{"formula": "Hf2ZnC", "sg": "R-3m, No. 166", "xc": "r²SCAN", "shortest Hf–C distance [angstrom]": 2.27, "shortest Hf–Zn distance [angstrom]": 2.90}